{"compound": "trigonal BaMoSbO6", "space_group": "P312", "system": "(11-20) slab, 10.8 Å slab", "method": "hybrid DFT (HSE06)", "ionization potential [eV]": 7.03}